{"compound": "SnPt2S6", "space_group": "C2/m", "method": "rVV10", "remark": "without LO-TO splitting", "top zone-centre optical mode [cm^-1]": 328}
{"compound": "Al3PAsSb", "space_group": "P3m1", "system": "+0.8% biaxial strain in the (11-20) plane", "method": "PBEsol", "remark": "without LO-TO splitting", "top zone-centre optical mode [cm^-1]": 418}